## rhombohedral ScInO₃ [No. 155]
GGA-PBEsol results
electron effective mass: 0.35 m₀